compound, symmetry, case, theory, remark, result
La4 Pt1 Zn3, P4/mmm, "neutral La-on-Zn antisite defect (14-fold site), 32 atoms/cell", hybrid DFT (HSE06), -, DOS near E_F (about ±0.4 eV) 0.700 states/eV per atom
La4 Sb1 Te7, P-4m2, "neutral Te-site vacancy (site 3 of 5), 24 atoms/cell", DFT (PBEsol), -, DOS near E_F (about ±0.4 eV) 0.174 states/eV per atom
Ir6 Sc1 Si4, P-6m2, -, DFT-LDA, -, DOS near E_F (about ±0.4 eV) 0.359 states/eV per atom
Pt3 S1 Se7 Sn1, P3m1, "neutral Pt-site vacancy (site 3 of 3), 48 atoms/cell", OFR2, -, DOS near E_F (about ±0.4 eV) 0.293 states/eV per atom
Nb3 S4, P6_3/m, -, HSE12s, -, DOS near E_F (about ±0.4 eV) 0.311 states/eV per atom
B4 Pu1 Ru1, Cmmm, "W dopant on a Pu site, 1/4 substitution", DFT-LDA, not the ground state, DOS near E_F (about ±0.4 eV) 0.779 states/eV per atom; spin polarisation in the vicinity of the Fermi level 58.36 %; net spin magnetisation per cell 12.61 Bohr magnetons; maximum site-projected spin moment 3.973 Bohr magnetons
BaMg6Ga4, P-6m2, "neutral Ga vacancy (9-fold site), 33-atom cell", r²SCAN+SOC, -, DOS near E_F (about ±0.4 eV) 0.336 states/eV per atom
TaMoN, P4/nmm, "Ca substituting for Ta, 1 in 8", DFT (r2SCAN), -, DOS near E_F (about ±0.4 eV) 0.253 states/eV per atom
In3 La3 Zn8, C2/m, -, DFT (PBEsol), -, DOS near E_F (about ±0.4 eV) 0.533 states/eV per atom
ScTi2Fe3, P4/mmm, -, DFT (PBEsol), -, DOS near E_F (about ±0.4 eV) 0.829 states/eV per atom
ScZr3N, Pm-3m, "neutral Zr vacancy, 35-atom cell", DFT (PBEsol), -, DOS near E_F (about ±0.4 eV) 0.936 states/eV per atom
CrB-type scandium monosilicide, -, "Bi dopant on a Sc site, x_Bi = 12.5%", WC, -, DOS near E_F (about ±0.4 eV) 0.524 states/eV per atom
ordered W0.5Mo0.5, R3, "neutral W-on-Mo antisite defect (14-fold site), 32 atoms/cell", hybrid DFT (HSE06), -, DOS near E_F (about ±0.4 eV) 0.343 states/eV per atom
Ba3 K1 O9 Ru2, P-3m1, "S dopant on an O site (5-fold site), 1/18 substitution", DFT (PBEsol), not the ground state; doubtful: the cell isn't fully relaxed, DOS near E_F (about ±0.4 eV) 0.504 states/eV per atom; spin polarisation in the vicinity of the Fermi level 11.20 %; net spin magnetisation per cell 3.204 Bohr magnetons; maximum site-projected spin moment 1.018 Bohr magnetons
ScZrN2, P4/mmm, -, DFT (r2SCAN), doubtful, DOS near E_F (about ±0.4 eV) 0.226 states/eV per atom
Zr (zirconium), Fm-3m, "substitutional Hf impurity, 1/27 substitution", AM05, -, DOS near E_F (about ±0.4 eV) 1.495 states/eV per atom
Ti5Pd3, P4/mmm, -, r²SCAN+SOC, -, DOS near E_F (about ±0.4 eV) 0.865 states/eV per atom
Au1 Mg6 Pt5, P2/m, -, r²SCAN+rVV10, -, DOS near E_F (about ±0.4 eV) 0.228 states/eV per atom
C5 Ta2 W1 Zr2, C2/m, "B dopant on a C site (next to 3 Ta and 3 Zr), 1/15 substitution", r²SCAN+D3(BJ), -, DOS near E_F (about ±0.4 eV) 0.256 states/eV per atom
Ag1 Ba1 Zn2, R-3m, "neutral B interstitial defect, 32 atoms/cell", DFT-LDA, -, DOS near E_F (about ±0.4 eV) 0.591 states/eV per atom
primitive-mixed CuAu CZTS, -, "neutral Cu-site vacancy, 32 atoms/cell", DFT (PBEsol), -, DOS near E_F (about ±0.4 eV) 0.377 states/eV per atom
C1 Fe3 Ti1, Pm-3m, -, r²SCAN+rVV10, -, DOS near E_F (about ±0.4 eV) 0.530 states/eV per atom
Mo1 Re1 S8 Sn2, P1, -, DFT-LDA, -, DOS near E_F (about ±0.4 eV) 0.353 states/eV per atom
As1 Ga6 N3 P2, Pm, "neutral Ga-site vacancy (site 4 of 6), 24 atoms/cell", OFR2, -, DOS near E_F (about ±0.4 eV) 0.164 states/eV per atom